{"formula": "Sr3UZr2N6", "sg": "C2/m", "xc": "r2SCAN", "remark": "without LO-TO splitting", "highest optical phonon frequency at Γ [cm⁻¹]": 555}
{"formula": "Ca2ZrO4", "sg": "No. 55", "case": "temp. 600 K", "xc": "r2SCAN", "100 × F_cubic/F_harmonic at classical thermal displacements": 22, "% of heat-carrying phonon scattering from 4ph processes": 11, "percent of lattice heat conduction due to interband phonon tunneling": 15}
{"formula": "Ba2Zn2As2O", "sg": "No. 12", "xc": "r2SCAN", "minimum Zn–O interatomic distance [angstrom]": 2.07, "minimum Zn–As interatomic distance [angstrom]": 2.48, "minimum Ba–O interatomic distance [angstrom]": 2.81}
{"formula": "SmRh4B4", "sg": "No. 137", "xc": "r2SCAN", "per cent change in a-axis length for a unit-cell volume change of 1 per cent": 0.33, "% change in c per 1% change in cell volume": 0.35}
{"formula": "MnPt3O8", "sg": "R-3m", "xc": "r2SCAN+rVV10", "cell volume per atom [A^3/atom]": 11.5}
{"formula": "Ca5Al2Si3O14", "sg": "No. 15", "xc": "r2SCAN", "remark": "without LO-TO splitting", "highest optical phonon frequency at Γ [cm⁻¹]": 1139}
{"formula": "indium(III) sulfide (In2S3)", "sg": "No. 141", "case": "temp. 300 K", "xc": "r2SCAN", "lattice thermal conductivity κL in the a direction [W/m·K]": 2.2, "κph ∥ b [W/m·K]": 2.2, "c-axis lattice thermal conductivity [W/m·K]": 2.5}
{"formula": "IrSiSe", "sg": "No. 14", "xc": "r2SCAN", "phonon free energy at 50 K [meV per atom]": 44, "phonon free energy at 100 K [meV per atom]": 42, "phonon free energy at 200 K [meV per atom]": 29, "phonon free energy at 298 K [meV per atom]": 6, "phonon free energy at 600 K [meV per atom]": -103, "phonon free energy at 1000 K [meV per atom]": -307}
{"formula": "Gd5Lu3O12", "sg": "No. 24", "xc": "r2SCAN and HSE06", "elastic stiffness C44 [GPa]": 70.2, "elastic stiffness C55 [GPa]": 70.6, "elastic stiffness C66 [GPa]": 71.5}
{"formula": "RbZn(HSeO3)2Cl", "sg": "P2/c", "xc": "r2SCAN", "cv at 298 K [J g⁻¹ K⁻¹]": 0.519}
{"formula": "manganese selenite (MnSeO3)", "sg": "No. 14", "case": "temp. 300 K", "xc": "r2SCAN+U", "100 × F_cubic/F_harmonic at classical thermal displacements": 16, "% of heat-carrying phonon scattering from 4ph processes": 31, "percent of lattice heat conduction due to interband phonon tunneling": 49}
{"formula": "Ba4Nb2O9", "sg": "No. 164", "case": "electrons", "xc": "HSE06+SOC", "Seebeck coefficient α for a doping density of 1e+18/cm³ at room temperature [μV/K]": -653, "Seebeck coefficient α for a doping density of 1e+19/cm³ at room temperature [μV/K]": -455, "Seebeck coefficient α for a doping density of 1e+20/cm³ at room temperature [μV/K]": -263, "Seebeck coefficient α for a doping density of 1e+21/cm³ at room temperature [μV/K]": -93}
{"formula": "AgZnAsO4", "sg": "I-4", "xc": "r2SCAN", "Ag c-axis RMS displacement at 298 K [angstrom]": 0.259, "rms vibrational amplitude of silver in a direction perpendicular to c at 298 K [angstrom]": 0.139, "Zn c-axis RMS displacement at 298 K [angstrom]": 0.142, "rms vibrational amplitude of zinc in a direction perpendicular to c at 298 K [angstrom]": 0.134, "As c-axis RMS displacement at 298 K [angstrom]": 0.135, "rms vibrational amplitude of arsenic in a direction perpendicular to c at 298 K [angstrom]": 0.099}
{"formula": "BaLaAgTe2Se", "sg": "Cmcm", "xc": "HSE06", "high-frequency dielectric constant ε∞": 7.14, "refraction index": 2.67, "Δn": 0.075, "reflectance R (hν < Eg)": 0.207, "electronic polarizability volume [Å³ per formula unit]": 30.7}
{"formula": "magnesium antimonide (Mg3Sb2)", "sg": "No. 164", "xc": "r2SCAN+rVV10", "remark": "without LO-TO splitting", "highest optical phonon frequency at Γ [cm⁻¹]": 253}
{"formula": "CuAuTeSe3", "sg": "No. 11", "xc": "r2SCAN+SOC", "remark": "The undoped crystal's own electrons and holes change the coefficient by 10 μV/K or more up to 10¹⁹ per cm³ at 300 K, up to 10²⁰ at 600 K and up to 10²⁰ at 900 K, and the second set's often at heavier doping and lower temperature too. Those values, of which some even have their sign reversed, hang on the gap, and on giving electrons and holes the same relaxation time. r2SCAN usually makes a gap too narrow. HSE06 gives these bands a gap of 0.37 eV", "σ/τ in the direction of maximum conductivity at zero doping and T = 300 K [×10¹⁸ per Ω m s]": 0.70, "σ/τ in the direction of maximum conductivity at zero doping and T = 600 K [×10¹⁸ per Ω m s]": 3.0, "σ/τ in the direction of maximum conductivity at zero doping and T = 900 K [×10¹⁸ per Ω m s]": 6.5, "intrinsic conductivity per relaxation time σ/τ at room temperature along the second most conductive axis [×10¹⁸ per Ω m s]": 0.64, "intrinsic conductivity per relaxation time σ/τ at 600 K along the second most conductive axis [×10¹⁸ per Ω m s]": 2.3, "intrinsic conductivity per relaxation time σ/τ at 900 K along the second most conductive axis [×10¹⁸ per Ω m s]": 4.3}